Compound & Symmetry & Functional & Remark & Energy of mixing from CrTaO4 and CrNbO4 in the I41md structure [meV/atom] \\
\hline
orthorhombic NbTaCr₂O₈ & No. 44 & PBE+rVV10L+U & doubtful: it includes the strain energy of another functional's geometry & 0.205 \\